| Formula | Symmetry | Theory | Remark | Direction-averaged hole mass m<sub>h</sub> (harmonic mean) [mₑ] |
|---|---|---|---|---|
| WO3 | Pbcn | DFT-r2SCAN | doubtful | 1.949 |
| chalcopyrite CuBSe2 | I-42d | DFT-r2SCAN | - | 0.392 |